DFT results

Formula	Space group	Method	Result	experiment
HfTaO3N	P21	DFT (r2SCAN)	mass per unit volume 10.73 g/cc; signed distance to the hull of all other phases (positive above) 112 meV/atom; cohesive energy (E$_{coh}$) 7.48 eV per atom	-
hexagonal SrY$_{4}$Ge$_{3}$	P-6c2	DFT (r2SCAN)	mass per unit volume 5.17 g/cc; signed distance to the hull of all other phases (positive above) 47 meV/atom; cohesive energy (E$_{coh}$) 4.58 eV per atom; density of states at the Fermi energy 0.11 per eV per atom	-
tetragonal LaSnSbP	P4/nmm	DFT (PBE)	mass per unit volume 5.65 g/cc; signed distance to the hull of all other phases (positive above) 90 meV/atom; cohesive energy (E$_{coh}$) 4.10 eV per atom; density of states at the Fermi energy 0.26 per eV per atom	-
orthorhombic ErSi (erbium monosilicide)	Cmcm	DFT (PBE)	mass per unit volume 7.73 g/cc; signed distance to the hull of all other phases (positive above) -81 meV/atom; density of states at the Fermi energy 0.50 per eV per atom	density = 7.852 g/cm³ (TlI type, X-ray)
orthorhombic LuTiTaO$_{6}$	Pna2$_{1}$	DFT (r2SCAN)	mass per unit volume 8.04 g/cc; signed distance to the hull of all other phases (positive above) -4 meV/atom; cohesive energy (E$_{coh}$) 7.24 eV per atom	-
KBaSb2O6	Fm-3m	DFT (r2SCAN)	mass per unit volume 6.17 g/cc; signed distance to the hull of all other phases (positive above) 59 meV/atom; cohesive energy (E$_{coh}$) 4.47 eV per atom; density of states at the Fermi energy 0.07 per eV per atom	-
Ag2WS4	P-42c	DFT (r2SCAN)	mass per unit volume 4.31 g/cc; signed distance to the hull of all other phases (positive above) 76 meV/atom; cohesive energy (E$_{coh}$) 4.02 eV per atom	-
orthorhombic LiSrAs	Pnma	DFT (PBE)	mass per unit volume 4.00 g/cc; signed distance to the hull of all other phases (positive above) -62 meV/atom; cohesive energy (E$_{coh}$) 3.10 eV per atom	-
rhombohedral Ca$_{2}$Zn$_{2}$HfN$_{4}$	R-3m	DFT (r2SCAN)	mass per unit volume 6.54 g/cc; signed distance to the hull of all other phases (positive above) 16 meV/atom; cohesive energy (E$_{coh}$) 4.72 eV per atom	-
tetragonal UGeTe	I4/mmm	r2SCAN+rVV10	mass per unit volume 9.66 g/cc; signed distance to the hull of all other phases (positive above) 25 meV/atom; cohesive energy (E$_{coh}$) 4.93 eV per atom; density of states at the Fermi energy 0.50 per eV per atom	density = 9.81 g/cm³ (tetragonal, X-ray density)
rhombohedral TiW$_{3}$MoC$_{5}$	R3m	DFT (r2SCAN)	mass per unit volume 12.26 g/cc; signed distance to the hull of all other phases (positive above) 20 meV/atom; cohesive energy (E$_{coh}$) 7.56 eV per atom; density of states at the Fermi energy 0.20 per eV per atom	-
NaU2Cl6	P-3	DFT (r2SCAN)	mass per unit volume 5.39 g/cc; signed distance to the hull of all other phases (positive above) 95 meV/atom; cohesive energy (E$_{coh}$) 4.29 eV per atom; density of states at the Fermi energy 0.89 per eV per atom	-
orthorhombic CdSiAs$_{2}$ (cadmium silicon arsenide)	C222	r2SCAN+rVV10	mass per unit volume 5.10 g/cc; signed distance to the hull of all other phases (positive above) 29 meV/atom; cohesive energy (E$_{coh}$) 3.23 eV per atom	CdSiAs2 (chalcopyrite, I-42d): density = 5.117 g/cm³ (X-ray)
monoclinic BiHgS$_{2}$Cl	C2/m	vdW-DF3-opt2	mass per unit volume 6.33 g/cc; signed distance to the hull of all other phases (positive above) 53 meV/atom	-
monoclinic TlSbTeSe	Cm	r2SCAN+rVV10	mass per unit volume 7.02 g/cc; cohesive energy (E$_{coh}$) 2.89 eV per atom	-
Ca2Mg(BO3)2	C2/m	r2SCAN+rVV10	mass per unit volume 3.28 g/cc; signed distance to the hull of all other phases (positive above) 3 meV/atom; cohesive energy (E$_{coh}$) 6.37 eV per atom	-
orthorhombic Ba$_{2}$MgAs$_{2}$	Cmc2$_{1}$	DFT (PBE)	mass per unit volume 4.51 g/cc; cohesive energy (E$_{coh}$) 3.31 eV per atom	-
monoclinic Na$_{3}$CuFe$_{2}$O$_{6}$	C2/m	r2SCAN+U	mass per unit volume 4.52 g/cc; signed distance to the hull of all other phases (positive above) 18 meV/atom	-
MnFeGaSe4	I-4	r2SCAN+rVV10	mass per unit volume 4.89 g/cc; signed distance to the hull of all other phases (positive above) 28 meV/atom; cohesive energy (E$_{coh}$) 3.79 eV per atom	-
LiBO2	Cmc21	r2SCAN+rVV10	mass per unit volume 2.21 g/cc; signed distance to the hull of all other phases (positive above) 40 meV/atom; cohesive energy (E$_{coh}$) 5.97 eV per atom	LiBO2 (P21/c): density = 2.18 g/cm³
monoclinic Mn$_{5}$O$_{8}$	C2/m	DFT (PBE)	mass per unit volume 4.90 g/cc; signed distance to the hull of all other phases (positive above) -16 meV/atom; cohesive energy (E$_{coh}$) 5.09 eV per atom; density of states at the Fermi energy 0.05 per eV per atom	density = 4.85 g/cm³ (monoclinic, 293 K)
H6Si5O7	C2	DFT (PBE)	mass per unit volume 1.16 g/cc; signed distance to the hull of all other phases (positive above) 26 meV/atom; cohesive energy (E$_{coh}$) 4.84 eV per atom	-
ReRuBe2Si2	P4mm	DFT (PBE)	mass per unit volume 8.62 g/cc; signed distance to the hull of all other phases (positive above) 74 meV/atom; cohesive energy (E$_{coh}$) 5.57 eV per atom; density of states at the Fermi energy 0.57 per eV per atom	-
cubic PmMgAg$_{2}$	Fm-3m	DFT (PBEsol)	mass per unit volume 7.45 g/cc; density of states at the Fermi energy 0.96 per eV per atom	-
monoclinic La$_{6}$Pd$_{7}$Bi$_{6}$	Cm	DFT (r2SCAN)	mass per unit volume 9.31 g/cc; signed distance to the hull of all other phases (positive above) 38 meV/atom; cohesive energy (E$_{coh}$) 4.49 eV per atom	-
Cs2Be3S4	Ibam	DFT (PBE)	mass per unit volume 3.53 g/cc; cohesive energy (E$_{coh}$) 3.86 eV per atom	-
hexagonal BaHgIn	P6$_{3}$/mmc	DFT (r2SCAN)	mass per unit volume 7.62 g/cc; signed distance to the hull of all other phases (positive above) 50 meV/atom; cohesive energy (E$_{coh}$) 2.20 eV per atom; density of states at the Fermi energy 0.60 per eV per atom	-
CrVO4-type iron vanadate	-	PBE+U	mass per unit volume 3.80 g/cc	FeVO4 (phase not stated): density = 3.65 g/cm³ (crystalline phase)
CaP2O4F4	C2/c	r2SCAN+rVV10	mass per unit volume 3.36 g/cc; signed distance to the hull of all other phases (positive above) 57 meV/atom; cohesive energy (E$_{coh}$) 5.11 eV per atom	-
KNaBi2O4	C2	DFT (r2SCAN)	mass per unit volume 6.33 g/cc; signed distance to the hull of all other phases (positive above) 23 meV/atom; cohesive energy (E$_{coh}$) 3.70 eV per atom	-
cubic KCaNi$_{2}$H$_{6}$	Fm-3m	DFT (r2SCAN)	mass per unit volume 3.76 g/cc; signed distance to the hull of all other phases (positive above) 80 meV/atom; cohesive energy (E$_{coh}$) 2.93 eV per atom; density of states at the Fermi energy 0.20 per eV per atom	-
CuCoMnF6	No. 1	r2SCAN+U	mass per unit volume 4.46 g/cc; signed distance to the hull of all other phases (positive above) 3 meV/atom	-